{"compound": "amorphous gallium-zinc oxide (1:1 Ga:Zn)", "system": "90 O atoms, pristine structure from quench run 5", "method": "r²SCAN with semicore states", "remark": "such values missed their lab check; a learned potential made the glass", "average magnitude of the ¹⁷O quadrupole coupling constant C_Q over all O atoms [MHz]": 4.36, "⟨abs(C_Q)⟩ of ¹⁷O over the 63 sites with 3 metal–O bonds each [MHz]": 4.94, "⟨abs(C_Q)⟩ of ¹⁷O over the 27 sites with 4 metal–O bonds each [MHz]": 3.01}